crystal  system  method  remark  activation energy from the adsorbed reactant [eV]
reaction cyclo[C(CH3)CH2CH2CHCH]* → MeCpH* + H* on Ir(211)  MeCpH: 1-methylcyclopentadiene  r²SCAN+rVV10//rev-vdW-DF2  the same calculation in rev-vdW-DF2 missed its lab check  0.03
*CCHC(C)CH(C)O → *CCHC(C)CHC + *O over Ru(101̄1)  -  optB88-vdW//rev-vdW-DF2  the same calculation in rev-vdW-DF2 missed its lab check  0.22